{"formula": "Mn3FeSiAs", "sg": "Pmm2", "xc": "r²SCAN", "net magnetic moment [μB/atom]": 0.89}
{"formula": "NaBi2FeS5", "sg": "Cccm", "xc": "r²SCAN", "density [g/cm³]": 5.01, "energy above competing phases [meV/atom]": 84, "cohesive energy [eV/atom]": 3.36}
{"formula": "triclinic PbHgF8", "sg": "P-1", "xc": "r²SCAN", "formation energy [eV/atom]": -1.49}
{"formula": "Nb3Fe3SiAs2", "sg": "P-62m", "xc": "the learned potential PET-OMATPES, at its own relaxed structure and not DFT's", "volume in a learned potential, at its own relaxed structure [Å³ per atom]": 14.27, "formation energy in a learned potential, at its own relaxed structures [eV per atom]": -0.411, "energy above rivals in a learned potential, at its own relaxed structures [meV per atom]": 99}